Ca7Rh20B14 (No. 69) was studied in r²SCAN (remark: +3.85 eV and +4.01 eV on other faces), where its adsorption energy of C less that of O by r2SCAN equals 3.231 eV.